Q: What does DFT-PBEsol give for a K atom occupying a Ba lattice site (site 2 of 2) in 6H-BaFeO₃ (substituted fraction x = 1/6)?
A: The substitution energy is 3.81 eV.

Task: estimate the DFT-PBEsol result for a Gd atom occupying a Nb lattice site (12-fold site) in Nb₅Se₄ (I4/m) (substituted fraction x = 1/15).
Answer: substitution energy 0.74 eV

Task: estimate the BEEF-vdW result for an Y atom occupying an Au lattice site in yuanjiangite (AuSn) (substituted fraction x = 1/16) (remark: doubtful: it includes the strain energy of another functional's geometry).
Answer: substitution energy -0.29 eV

Q: What does r²SCAN+D4+SOC give for a Na atom occupying a Sr lattice site in Sr₂AgAuO₄ (C2/m) (substituted fraction x = 1/6)?
A: The substitution energy is 4.12 eV.